Q: What does harmonic transition-state theory on RPBE//rev-vdW-DF2 give for the reaction Mo(PhEt)* → Mo(cyclo[C(CHCH3)CHCHCHCHCH])* + H* on Mo(321) (PhEt: ethylbenzene) (remark: an adsorbate's ring lies on the surface, and has nearly left its metal; the barrier may be too low, as DFT didn't follow the whole path)?
A: The lg(k_fwd/s⁻¹) at 200 °C is 12.5, the lg(k_fwd/s⁻¹) at 300 °C is 12.7 and the lg(k_fwd/s⁻¹) at 400 °C is 12.8.

Q: What does harmonic transition-state theory on optB88-vdW//rev-vdW-DF2 give for the reaction BH3* → BH2* + H* on Ru(0001) precovered with 1.3 hfac per nm² (1.59 nm² cell, hfac: hexafluoroacetylacetonate) (remark: the same calculation in rev-vdW-DF2 missed its lab check on clean surfaces' barriers)?
A: The lg(k_fwd/s⁻¹) at 200 °C is 10.7, the lg(k_fwd/s⁻¹) at 300 °C is 11.2, the lg(k_fwd/s⁻¹) at 400 °C is 11.6 and the log10 of the reverse reaction rate per site in s⁻¹ at unit coverages and 300 °C is 11.7.

Q: What does harmonic transition-state theory on optB88-vdW//rev-vdW-DF2 give for the reaction Rh(EtCp)(cod)* → Rh(cyclo[CH2CH2CHCHCH2CHCHCH])(EtCp)* + H* on Rh(111) precovered with 5.7 CO per nm² (1.57 nm² cell, cod: 1,5-cyclooctadiene) (remark: the same calculation in rev-vdW-DF2 missed its lab check on clean surfaces' barriers; the barrier may be too high, as the path starts above the reactants' lowest state; may be too fast, as any rise to the separated fragments isn't counted)?
A: The lg(k_fwd/s⁻¹) at 200 °C is 5.2, the lg(k_fwd/s⁻¹) at 300 °C is 6.6 and the lg(k_fwd/s⁻¹) at 400 °C is 7.7.

Q: What does harmonic transition-state theory on r2SCAN+rVV10//rev-vdW-DF2 give for the reaction of adsorbed MoCl5 with adsorbed SiH3 to adsorbed MoCl4 and adsorbed SiH3Cl on Mo/Si-terminated tetragonal MoSi2(110) (remark: the same calculation in rev-vdW-DF2 missed its lab check on barriers)?
A: The common logarithm of the rate constant of the forward reaction in s⁻¹ per site, at 200 °C and unit coverages is 6.6, the common logarithm of the rate constant of the forward reaction in s⁻¹ per site, at 300 °C and unit coverages is 7.6, the common logarithm of the rate constant of the forward reaction in s⁻¹ per site, at 400 °C and unit coverages is 8.4 and the log10 of the reverse reaction rate per site in s⁻¹ at unit coverages and 300 °C is 3.2.